First-principles data

Crystal; System; Method; Remark; Lower bound of log10 of the TiN(100)-to-SiO2 uptake-rate ratio at 250 °C; Lower bound of log10 of the TiN(100)-to-SiO2 uptake-rate ratio at 350 °C; Upper bound of the log10 uptake-rate ratio of TiN(100) to SiO2 at 250 °C; Upper bound of the log10 uptake-rate ratio of TiN(100) to SiO2 at 350 °C
TiN(100) (bare) versus OH-terminated a-SiO2 at 4.1 per nm²; "initial uptake of (1-ethyl-1,4-cyclohexadiene)(ethylbenzene)ruthenium after the inhibitor pyridine (100 Pa; a layer with a one-molecule gap in each cell wherever it stays), precursor pressure at the surface 10 Pa"; transition-state theory on optB88-vdW//r²SCAN+rVV10 (no better than guessing on published processes); "r2SCAN+rVV10 missed its lab check on sticking probabilities; first steps on ideal surfaces, not a film's selectivity; one patch of a glass that a learned potential made; the limits are for a further step that takes 1 s or no time; the reference surface relaxed to a lower form; the slab has a lower form; this approach missed its lab check on selectivity; uptake on SiO2 is rough; uptake on TiN(100) may be too low"; -40.1; -34.5; -35.5; -28.6